Calculated properties

Task: estimate the PBE0-D3(BJ)/SMD//B3LYP-D4 with no outer waters result for the aqueous conversion of [Zn(C2H8N2)(H2O)4]²⁺ (octahedral, singlet, ligand bound by 2 amine N) to [Zn(C2H8N2)(H2O)2]²⁺ (tetrahedral, singlet, ligand bound by 2 amine N) (balanced by liquid water; ligand, in any protonation state: ethylenediamine) (remark: not checked against measurements).
Answer: change in standard Gibbs free energy at 25 °C 8.2 kJ mol⁻¹

Q: What does ωB97M-V/SMD//B3LYP-D4 with no outer waters give for the aqueous conversion of [Zr(O2)2(H2O)4] (distorted dodecahedral, singlet, ligand bound by 4 O) to [Zr(HO2)(O2)(OH)(H2O)3] (dodecahedral, singlet, ligand bound by 3 O and 1 OH, protonated at coordinated O) (balanced by liquid water; ligand, in any protonation state: peroxide) (remark: not checked against measurements)?
A: The change in standard Gibbs free energy at 25 °C is 1.2 kJ mol⁻¹.

Task: estimate the ωB97M-V/SMD//B3LYP-D4 with 12 explicit outer waters and a learned potential's vibrations result for the aqueous conversion of [Hf(OH)3(H2O)4]⁺ (pentagonal bipyramidal, singlet) to [Hf(OH)3(H2O)3]⁺ (octahedral, singlet) (atom balance closed with H2O(liq)) (remark: not checked against measurements; unsure by about 10 kJ/mol).
Answer: change in standard Gibbs free energy at 25 °C 6.0 kJ mol⁻¹

Task: estimate the PBE0-D3(BJ)/SMD//B3LYP-D4 with no outer waters result for the aqueous conversion of [Mn(C6H5O7)(H2O)4]⁻ (octahedral, sextet, ligand bound by 2 carboxyl O, protonated at alcohol O) to [Mn(C6H5O7)(H2O)2]⁻ (trigonal bipyramidal, sextet, ligand bound by 1 alcohol OH and 2 carboxyl O, protonated at coordinated alcohol O) (balanced by liquid water; ligand, in any protonation state: citrate) (remark: not checked against measurements).
Answer: change in standard Gibbs free energy at 25 °C -12.4 kJ mol⁻¹

Q: What does LC-ωPBE-D3(BJ)/SMD//B3LYP-D4 with no outer waters give for the aqueous conversion of [Ru(NO3)(H2O)5]⁺ (octahedral, singlet, ligand bound by 1 O) to [Ru(NO3)(H2O)4]⁺ (octahedral, singlet, ligand bound by 2 O) (balanced by liquid water; ligand, in any protonation state: nitrate) (remark: not checked against measurements)?
A: The change in standard Gibbs free energy at 25 °C is 19.3 kJ mol⁻¹.

Task: estimate the PBE0-D3(BJ)/SMD//B3LYP-D4 with no outer waters result for the aqueous conversion of [Al(C4H5O6)(H2O)4]²⁺ (octahedral, singlet, ligand bound by 1 alcohol OH and 1 carboxyl O, protonated at alcohol O, carboxyl O and coordinated alcohol O) to [Al(C4H5O6)(H2O)5]²⁺ (octahedral, singlet, ligand bound by 1 carboxyl O, protonated at alcohol O ×2 and carboxyl O) (balanced by liquid water; ligand, in any protonation state: L-tartrate) (remark: not checked against measurements).
Answer: change in standard Gibbs free energy at 25 °C -2.4 kJ mol⁻¹

Q: What does PBE0-D3(BJ)/SMD//B3LYP-D4 with no outer waters give for the aqueous conversion of [ZrF(OH)2(H2O)4]⁺ (pentagonal bipyramidal, singlet) to [ZrF(OH)2(H2O)3]⁺ (octahedral, singlet) (atom balance closed with H2O(liq)) (remark: not checked against measurements)?
A: The change in standard Gibbs free energy at 25 °C is -17.5 kJ mol⁻¹.

Q: What does LC-ωPBE-D3(BJ)/SMD//B3LYP-D4 with no outer waters give for the aqueous conversion of [In(C7H5O2)(H2O)5]²⁺ (octahedral, singlet, ligand bound by 1 carboxyl O) to [In(C7H5O2)(H2O)6]²⁺ (pentagonal bipyramidal, singlet, ligand bound by 1 carboxyl O) (balanced by liquid water; ligand, in any protonation state: benzoate) (remark: not checked against measurements)?
A: The change in standard Gibbs free energy at 25 °C is 29.3 kJ mol⁻¹.